DFT results

LDA (VWN) predicts that PdSe2 (P6_3/mmc, no. 194) (remark: doubtful: it includes the strain energy of another functional's geometry) has a relative energy (octahedral 1T polymorph taken as zero) of 278.1 meV per atom.